| crystal | symmetry | system | functional | remark | result |
|---|---|---|---|---|---|
| orthorhombic Nb$_2$SbO$_7$F | Cmmm | - | DFT-PBEsol | - | m$_e$* 0.32 m_0 |
| monoclinic ScIn$_2$Al$_3$N$_6$ | Cm | neutral aluminum-on-indium antisite (site 2 of 2), simulation box of 36 atoms | AM05 | - | calculated width of the largest electronic gap close to E$_F$ 1.900 eV; calculated energy of the lowest unoccupied state relative to the highest occupied state 1.900 eV |
| hexagonal ordered YTe$_{0.5}$S$_{0.5}$ | P6$_3$/mmc | (11$\bar{2}$0) facet, 6.0 Å thick layer | DFT-PBEsol | - | γ$_{surf}$ 1.02 J/m² |
| ZrNi2Si2 | I4/mmm | Ga substituting for Ni, 1 in 10 | DFT-HSE06 | - | DOS near E$_F$ (about ±0.4 eV) 0.316 states/eV per atom |
| orthorhombic BaSrZn$_4$AlSn$_3$ | I2$_1$2$_1$2$_1$ | - | PET-MAD-S 1.6 (machine-learned potential) | - | isotropic aggregate V$_S$ 1.965 km s⁻¹; θ$_D$ from the mean sound velocity 226.9 K |
| Sr2PtH4 | I4/mmm | - | DFT (LDA) | - | calculated width of the largest electronic gap close to E$_F$ 1.035 eV; calculated energy of the lowest unoccupied state relative to the highest occupied state 1.035 eV |
| trigonal Sn$_2$Sb$_2$Te$_5$ | P$\bar{3}$m1 | substitutional bismuth impurity at the antimony site, 1 out of 8 | PBE0 | - | calculated width of the largest electronic gap close to E$_F$ 1.017 eV; calculated energy of the lowest unoccupied state relative to the highest occupied state 1.017 eV |
| orthorhombic Hf$_3$FeN | Cmcm | substitutional aluminum impurity at the iron site, 1 out of 6 | r2SCAN+rVV10 | doubtful: it includes the strain energy of another functional's geometry | ΔE$_{sub}$ -0.39 eV |